Task: estimate the DFT-PBEsol result for trigonal SrZnBiH in P3m1.
Answer: elastic Debye temperature 243.1 K

Task: estimate the DFT-HSE06 result for the tetragonal Ti3Mo2Pt(110) surface in P4/mmm (4.4 Å slab).
Answer: density of states within about 0.2 eV of the Fermi level 1.050 states/eV per atom